First-principles data

DFT-HSE06 run on GaP3SnZn [C2221, orthorhombic] finished: calculated direct gap Eg^dir = 1.89 eV, density ρ = 4.37 g/cm3, decomposition energy ΔEd (compound minus competing phases) = 6 meV atom⁻¹